Formula & Space group & Functional & net magnetic moment μ [Bohr magnetons per atom] \\
\hline
KTiPCl & R3m & LDA & 0.24 \\
MgCr$_{2}$Nb$_{2}$O$_{9}$ & Cmc2$_{1}$, orthorhombic & r²SCAN & 0.43 \\